Simulation summary

- 4H-SiC, $\mathrm{Tc_{Si}}$ defect, 4H polytype, charge 0, spin 1/2, on the quasi-cubic site of Si, about C1 symmetry, nucleus: Si with 4 C at 1.87 to 1.89 Å, 3.1 Å from the atom with the most spin: PBEsol on HSE06 geometries N↑ − N↓ in the atom's Voronoi cell 0.011 electrons
- borophosphosilicate glass with three B and two P to 14 Si (modelled as Si28B6P4O75), reaction P-O + CH3OH → P-OCH3 + H-O of one molecule with one P-O bond, at one 1.56 Å bond picked for a low transition state, with the attacked P bonded to 4 O, and the leaving O to 1 P and 1 Si at an angle of 147° to the bond: PBE0-D3(BJ) on r2SCAN+rVV10 geometries (remark: the same calculation in r2SCAN+rVV10 missed its lab check on reaction energies; the glass is a bond-switching model) ΔE$_{rxn}$ (vs. free molecule + empty glass, negative = favourable) -0.59 eV